When tetragonal YFeRhGe₂ (space group I4̄m2) is calculated with r²SCAN, the largest spin moment within a sphere is 2.86 μB.
We ran r²SCAN on orthorhombic LaZn (space group Cmcm) and found that its site moments (La) is 0.12 μB.
When Mg5Au4Sn (space group P4/mmm) is calculated with r²SCAN, the states at the Fermi level is 0.28 per eV per atom.
We ran r²SCAN on GdGa2 (space group P6/mmm) and found that its permittivity at 633 nm (ε1) is -0.07 and its permittivity at 633 nm (ε2) is 14.
When orthorhombic VSe₂ (space group Cmce) is calculated with r2SCAN+rVV10, the electron mass within layers is 0.86 m_e, the electron density of states mass is 4.5 m_e, the effective density of conduction states at 300 K is 2.4e+20 per cm³, the distance to the next conduction band of its spin is 0.00 eV, the hole mass is 1.7 m_e and the hole mass within layers is 1.9 m_e.
When trigonal Cs₂LiFeH₆ (space group P3̄m1) is calculated with r²SCAN, the mean Bader charge (Cs) is 0.80 e, the mean Bader charge (Li) is 0.87 e, the mean Bader charge (Fe) is 0.68 e and the mean Bader charge (H) is -0.52 e.
We ran r²SCAN on PbGe(PO4)2 (space group C2/c) and found that its mean Bader basin volume (Pb) is 22.1 Å³, its mean Bader basin volume (Ge) is 5.7 Å³, its mean Bader basin volume (P) is 2.8 Å³ and its mean Bader basin volume (O) is 14.6 Å³.
When C13H9AuCl3N (space group P-1) is calculated with r2SCAN+rVV10 shifted to the HSE06 gap, the refractive index at long wavelengths is 2.05, the electronic permittivity is 4.18, the refractive index at 589 nm is 2.21, the birefringence at long wavelengths is 0.410, the birefringence at 589 nm is 0.487 and the onset of direct absorption at 1 per μm is 2.87 eV.
We ran r²SCAN on orthorhombic YPd₅As₂ (space group Immm) and found that its permittivity at 633 nm (ε1) is -2.9 and its permittivity at 633 nm (ε2) is 14.
When La4Ag3Si (space group P4/mmm) is calculated with r²SCAN, the interband ε2 (3 eV) is 9.8 and the interband ε2 (5 eV) is 6.2.
We ran r²SCAN on rhombohedral Y₃Rh₂Ir₇ (space group R3̄m) and found that its nearest neighbours (Ir–Ir) is 2.62 Å, its nearest neighbours (Rh–Ir) is 2.62 Å, its nearest neighbours (Y–Ir) is 3.03 Å and its nearest neighbours (Y–Rh) is 3.04 Å.
When trigonal RbIrSbO₆ (space group P312) is calculated with r²SCAN, the hole mass (in the ab plane) is 4.7 m_e.